DFT results

Formula & Case & Method & Remark & Result \\
\hline
initially bare ZrN(100), after adsorbing 1.2 O per nm² & reaction 1/2 O2(g) → O(surface), 0.84 nm² cell & rev-vdW-DF2//r²SCAN+rVV10 & not checked against measurements; a rebuilt layer, which a real surface needn't reach & mean energy of reaction for building up this coverage from zero -3.33 eV \\
initially bare Si0.5Ge0.5(100), with buckled dimers (p(2×2)), after adsorbing 1.6 Cl per nm² & reaction HCl(g) → Cl(surface) + 1/2 H2(g), 1.23 nm² cell & RPBE//r²SCAN+rVV10 & r2SCAN+rVV10 missed its lab check on metals; one random arrangement of the alloy & mean energy of reaction for building up this coverage from zero -1.20 eV \\
initially unmodified, bare monoclinic WO3(001) in which 5.5 O per square nanometre have each given way to 2 F & reaction O(surface) + F2(g) → 2 F(surface) + 1/2 O2(g), surface unit cell of 1.08 nm² & HSE06//r²SCAN+rVV10 & not checked against measurements; a rebuilt layer, which a real surface needn't reach & mean energy of reaction for building up this coverage from zero -3.61 eV \\
β-Si3N4(10-10) after N → 3 Br substitution at 3.0 sites/nm² on the clean surface & reaction N(surface) + 3 HBr(g) → 3 Br(surface) + NH3(g), surface unit cell of 1.32 nm² & r²SCAN+rVV10 & not checked against measurements; a rebuilt layer, which a real surface needn't reach; this coverage is unstable against its neighbours, or a lower structure was missed & mean energy of reaction for building up this coverage from zero -3.78 eV; average ΔE of reaction over the coverage range from 2.3 per nm² to the present coverage -0.53 eV \\